DFT results

rev-vdW-DF2//r2SCAN+rVV10 run on YF3(010), reaction Y* + 3 F* + 3 SiCl4(g) → Y vacancy + YCl3(g) + 3 SiFCl3(g) at a top Y atom (originally bonded to 8 F), 1.66 nm² cell (remark: r2SCAN+rVV10 missed its lab check on which materials etch) finished: overall reaction energy per atom removed = 4.46 eV